Computed values

La2Sc, (110)-cut slab, approximately 10 Å thick, with Ce on the outermost La sites / PBEsol+SOC / mean density of states in a window of roughly ±0.2 eV centred on EF 3.491 states/eV per atom / maximum local spin moment 0.674 Bohr magnetons / maximum absolute m_orb over all atomic sites 0.428 Bohr magnetons
CuRu5Pt2Zn2 (C2) / r²SCAN / mean density of states in a window of roughly ±0.4 eV centred on EF 1.034 states/eV per atom